First-principles data

DFT (r2SCAN) predicts that Hf3In2Ga (Pbcm) has a crystallographic density D<sub>x</sub> of 11.19 g/cm^3, a signed distance to the hull of all other phases (positive above) of 36 meV per atom, a cohesive energy of 4.79 eV per atom and a total DOS at the Fermi energy of 0.45 per eV per atom.